{"compound": "InGaZnO₄ (amorphous, low density, 5.24 g/cm³)", "system": "Ga atom (neighbours O at 1.83, 1.83 and 1.87 Å; H at 1.62 Å; nearest metal Ga at 3.03 Å; 1.62 Å from the defect) at an O vacancy holding one H (charge -1; as H on metal; the missing O was bonded to 2 In and 1 Ga; nearest metals Ga at 1.8 Å, In at 2.2 Å, In at 2.5 Å, Ga at 3.2 Å and In at 3.5 Å)", "method": "r²SCAN", "remark": "such values missed their lab check; a learned potential made the glass; metals trap two of the electrons, and in HSE06 such forms are almost never as stable as charge +1; includes a lasting rearrangement of the glass", "⁷¹Ga quadrupolar coupling constant C_Q [MHz]": 9.9, "asymmetry ηQ of the quadrupole coupling tensor": 0.33}